Calculated properties

Experiment gives unstrained BeO (P63mc) a thermal conductivity of 250 W/(m K) (substrate) and a thermal conductivity of 260 W/(m K) (ceramic, 293 K). Experiment gives unstrained BeO (bromellite, P63mc) a thermal conductivity of 370 W/(m K) (in the basal plane). DFT (PBEsol) predicts that wurtzite beryllium oxide in P6₃mc ((101̄0) biaxial strain, ε = +2%) has a min. optical phonon freq. at Γ (imag. as negative) of 315.6 cm⁻¹, an isotropic average of the lattice thermal conductivity tensor at 300 K of 290.8 W m-1 K-1, a basal-plane (⊥ c) lattice thermal conductivity at T = 300 K of 297.9 W m-1 K-1, a lattice thermal conductivity parallel to c (300 K) of 276.6 W m-1 K-1 and an average κL at 300 K (isotopically pure) of 296.9 W m-1 K-1.

r2SCAN meta-GGA gives MoFe3Si2 in P4/mmm (-0.8% uniaxial strain along [001]) a min. optical phonon freq. at Γ (imag. as negative) of 149.5 cm⁻¹.